Simulation summary

We ran PBEsol on BaPdAs (P-6m2) and found that its volume is 25.2 Å³ per atom.

When Pt2Se2ClF3 (P1) is calculated with rVV10, the lowest optical phonon at the zone centre (negative if imaginary) is 74.18 cm⁻¹.